DFT results

## NaMgSb (space group P4/nmm)
r2SCAN results
calculated band gap: 1.49 eV

## Li2TlPO4 (space group I-42m), ε = -1.5% along [100], all other strain components zero
r2SCAN results
calculated band gap: 3.81 eV

## La2Zn3NiAl2 (space group P3m1)
PBEsol results
calculated band gap: 0.00 eV

## La4Ga4O4Se3S5 (space group Pm)
HSE06 results
calculated band gap: 2.88 eV

## AlSc3O6 (space group R3)
LDA results
calculated band gap: 4.27 eV

## Cu3AsTe4 (space group I-42m)
vdW-DF-cx results
calculated band gap: 0.00 eV

## copper(III) fluoride (space group R-3c)
HSE12 results
remark: doubtful
calculated band gap: 0.00 eV

## aluminum nitride (space group Fm-3m)
WC results
calculated band gap: 4.48 eV
observed: AlN (P63mc): band gap = 6.0 eV (direct)

## ZrCoAs (space group F-43m), +2.4% (001) biaxial strain, out-of-plane dimension fixed
r²SCAN-L results
calculated band gap: 1.20 eV

## TiRu2Sn (space group Fm-3m), on the lattice of ZrRu2Sn
r2SCAN results
remark: doubtful: the gap is so narrow that the bands may be crossed or inverted
calculated band gap: 0.12 eV

## Sr2YLuAg2Se6 (space group Cm)
PBEsol results
calculated band gap: 0.61 eV

## HfNbRuZn (space group I4/mmm)
LDA results
calculated band gap: 0.00 eV